Computed values

| Compound | System | Theory | Remark | Switching barrier [meV per formula unit] |
|---|---|---|---|---|
| polar orthorhombic ZrO2 with Ti substituting for 12.5% of the cations | (001) film at -2% biaxial strain, one quasi-random Zr28Ti4O64 cell, lowest unconstrained path found for polarization reversal in 32 formula units | LDA | not checked against measurements; the path passes a structure below both polar states | 21.6 |
| Ce-doped wurtzite Zn0.67Mg0.33O with Ce on 2.08% of cation sites and charge-compensating vacancies on 2.08% of cation sites | stress-free, one quasi-random Zn30Mg16CeO48 cell, uniform polarization reversal through the layered hexagonal structure | LDA | not checked against measurements; probably an upper bound | 57.4 |